According to r²SCAN, Be2PN3 in Cmc21 (at 600 kelvin) has an intragranular κ_lat along the a axis (grain size 100 nm) of 23 W/m·K, a κ_L ∥ b (within one 100 nm grain) of 26 W/m·K and a c-axis lattice thermal conductivity of a single 100 nm grain of 35 W/m·K.

At the r²SCAN level, the silver indium fluoride Ag3InF6 in R-3c shows an electron–LO-phonon coupling constant α_e of 3.20, a stabilisation energy of the electron polaron of 110 meV, an electron effective mass including polaronic renormalisation of 0.92 m_0 and an average energy of the polar longitudinal-optic modes of 33 meV.

At the r²SCAN level, enargite-type copper selenophosphate shows an implicit (volume expansion) part of the temperature derivative of the energy gap at room temperature of -0.11 meV/K, a band gap shift due to zero-point lattice expansion of -19 meV and a ΔE_g(300 K) from thermal expansion (incl. zero-point) of -39 meV.

At the HSE06 with spin–orbit coupling level, electrons as charge carriers in Y4N2SeS2 in C2/m shows a (PF/τ)_max (300 K) of 8.5 ×10¹⁰ W/(m K² s), a (PF/τ)_max (600 K) of 18 ×10¹⁰ W/(m K² s) and a (PF/τ)_max (900 K) of 25 ×10¹⁰ W/(m K² s).

According to r²SCAN with spin–orbit coupling, electrons as charge carriers in MgGeSe2 in P-3m1 has a peak thermoelectric power factor per relaxation time at room temperature for a thermopower magnitude of 100 μV/K or more of 15 ×10¹⁰ W/(m K² s) and a peak thermoelectric power factor per relaxation time at 600 K for a thermopower magnitude of 100 μV/K or more of 70 ×10¹⁰ W/(m K² s).

According to r²SCAN, the yttrium tungsten oxide Y6WO12 in R-3 has an average linear thermal expansion coefficient at 100 K of 3.8 ppm/°C, an average linear thermal expansion coefficient at 200 K of 6.8 ppm/°C, an average linear thermal expansion coefficient at room temperature of 8.1 ppm/°C, an average linear thermal expansion coefficient at 400 K of 8.8 ppm/°C, an average linear thermal expansion coefficient at 500 K of 9.2 ppm/°C and an average linear thermal expansion coefficient at 700 K of 9.5 ppm/°C.

According to r²SCAN, SrCaSn2O6 in Pmn21 (at 300 K) has a 3rd-order/2nd-order force ratio in percent for thermal displacements with classical statistics of 15, a percentage of the inverse lifetime of heat-carrying phonons due to four-phonon collisions of 11 and a tunnelling contribution as a percentage of thermal conductivity of 11.

According to r²SCAN+U and HSE06, SrLaCrO4 in I4mm has a maximum e_33 over all directions of 0.56 C m⁻², a largest longitudinal piezoelectric charge coefficient of 2.5 pC/N, a maximum shear piezoelectric coefficient d of 4.7 pC/N, a magnitude of d_h of 0.3 pC/N, a largest longitudinal piezoelectric voltage constant of 18.0 mV m/N and a maximum thickness-mode electromechanical coupling coefficient k_t² of 0.7 %.

According to HSE, Sr2SnSe3 in Immm has an electronic dielectric constant of 7.92, a refractive index of 2.81, a linear birefringence of 0.663, a reflectance R (hν < E_g) of 0.226 and an α_el of 29.4 Å³ per formula unit.

At the r²SCAN with spin–orbit coupling level, the silver mercury indium telluride AgHg2InTe4 in I-42m (remark: The undoped crystal's own electrons and holes change the coefficient by 10 μV/K or more up to 10¹⁹ per cm³ at 300 K, up to 10¹⁹ at 600 K and up to 10²⁰ at 900 K, and the second set's often at heavier doping and lower temperature too. Those values, of which some even have their sign reversed, hang on the gap, and on giving electrons and holes the same relaxation time. r2SCAN usually makes a gap too narrow. HSE06 gives these bands a gap of 0.25 eV) shows a σ_aa/τ at zero doping and T = 300 K of 0.42 ×10¹⁸ per Ω m s, a σ_aa/τ at zero doping and T = 600 K of 1.2 ×10¹⁸ per Ω m s, a σ_aa/τ at zero doping and T = 900 K of 2.2 ×10¹⁸ per Ω m s, a relaxation-time-normalized electrical conductivity of the undoped crystal parallel to the c axis at room temperature of 0.46 ×10¹⁸ per Ω m s, a relaxation-time-normalized electrical conductivity of the undoped crystal parallel to the c axis at 600 K of 1.2 ×10¹⁸ per Ω m s and a relaxation-time-normalized electrical conductivity of the undoped crystal parallel to the c axis at 900 K of 2.2 ×10¹⁸ per Ω m s.

At the r²SCAN level, stillwellite-type BaBAsO5 shows an elastic stiffness constant C11 of 136 GPa, an elastic stiffness constant C12 of 56.7 GPa, an elastic stiffness constant C13 of 38.6 GPa, an elastic stiffness constant C33 of 229 GPa, an elastic stiffness constant C44 of 35.7 GPa and an elastic stiffness constant C14 of -0.7 GPa.

According to r²SCAN, Ag3GeF7 in Cm has a P_sp of 8.8 μC/cm2, a barrier height for polarisation switching, upper bound of 21.8 meV per atom, a polar double-well depth (upper bound) of 21.8 meV per atom, an upper bound on the ideal switching field of 95.6 MV/cm and a nonpolar reference energy per atom above the polar state of 21.8 meV per atom.

At the r²SCAN level, Ca5Zr3F22 in P21212 (at 300 K) shows a 3rd-order/2nd-order force ratio in percent for thermal displacements with classical statistics of 16, a percentage of the inverse lifetime of heat-carrying phonons due to four-phonon collisions of 16 and a tunnelling contribution as a percentage of thermal conductivity of 58.

At the r²SCAN and r²SCAN+rVV10 level, ordered Cd0.5Zn0.5Se in Cm (remark: signs depend on the cell's orientation) shows a Pockels tensor component r11 (electronic part) of -2.76 pm/V, a Pockels tensor component r42 (electronic part) of 2.15 pm/V, a Pockels tensor component r23 (electronic part) of 2.18 pm/V, a Pockels tensor component r31 (electronic part) of 1.65 pm/V, a Pockels tensor component r53 (electronic part) of 1.68 pm/V and a Pockels tensor component r33 (electronic part) of -1.45 pm/V.

At the r²SCAN with spin–orbit coupling level, electrons as charge carriers in Cs2TeOF4 in Cmcm shows a (PF/τ)_max (300 K) of 12 ×10¹⁰ W/(m K² s), a (PF/τ)_max (600 K) of 21 ×10¹⁰ W/(m K² s) and a (PF/τ)_max (900 K) of 22 ×10¹⁰ W/(m K² s).

At the r²SCAN with spin–orbit coupling level, electrons as charge carriers in erbium sulfide ErS2 in P4/nmm (remark: The undoped crystal's own electrons and holes change the coefficient by 10 μV/K or more up to 10²¹ per cm³ at 300 K, up to 10²¹ at 600 K and up to 10²¹ at 900 K, and the second set's often at heavier doping and lower temperature too. Those values, of which some even have their sign reversed, hang on the overlap, and on giving electrons and holes the same relaxation time. r2SCAN can close a real gap) shows a Seebeck coefficient at 900 K and a carrier concentration of 1e+18 cm⁻³ of 1 uV/K, a Seebeck coefficient at 900 K and a carrier concentration of 1e+19 cm⁻³ of 1 uV/K, a Seebeck coefficient at 900 K and a carrier concentration of 1e+20 cm⁻³ of 1 uV/K and a Seebeck coefficient at 900 K and a carrier concentration of 1e+21 cm⁻³ of 2 uV/K.